Pd$_8$AgGa$_2$ intermetallic [C2/m, no. 12], (110) face, d$_{slab}$ = 11.4 Å
functional: r²SCAN+SOC
remark: doubtful: it includes the strain energy of another functional's geometry
specific surface energy: 1.59 J/m²

ScAg$_8$Zn$_2$ intermetallic [C2/m, no. 12], (110) face, d$_{slab}$ = 7.9 Å
functional: PET-OMAD-S (machine-learned potential)
specific surface energy: 1.37 J/m²

beryllium zinc tin arsenide BeZnSn$_2$As$_4$ [I$\bar{4}$, no. 82], (100) face, d$_{slab}$ = 5.7 Å
functional: r²SCAN
specific surface energy: 0.84 J/m²

NOZr$_4$ [I4$_1$md, no. 109], (110) face, d$_{slab}$ = 5.4 Å
functional: vdW-DF3-opt2
remark: doubtful: it includes the strain energy of another functional's geometry
specific surface energy: 2.42 J/m²